First-principles data

Task: estimate the DFT (PBE) result for hexagonal CrNbGe (#189).
Answer: density 8.13 g/cm³, energy above competing phases 40 meV/atom, cohesive energy 5.22 eV/atom and states at Fermi level 0.59 per eV per atom

Task: estimate the a switching path (energies and Berry phases in r2SCAN+rVV10) result for LaAs2 (Cc).
Answer: ideal switching field 29.4 MV/cm

Task: estimate the a calculation of effective masses (r2SCAN on HSE06's structure, without spin-orbit coupling) result for rhombohedral AlCuAsI (#160).
Answer: mean hole mass 0.77 mₑ, density-of-states mass of the electrons 0.16 mₑ, electron mass in the lightest direction 0.15 mₑ, electron mass in the heaviest direction 0.21 mₑ, electrons' distance to the next band at their edge 1.21 eV and density-of-states mass of the holes 3.33 mₑ

Q: What does r2SCAN, averaged at 300 K give for tetragonal Hg2AgAsBr2 (#122)?
A: The mean hole mass is 1.29 mₑ.